cinnabar-type HgO, scheme: MBD-FI, parts: chains; HSE06+TS (on r²SCAN+D4's structures); binding energy of chains in HSE06+TS 208 meV/Å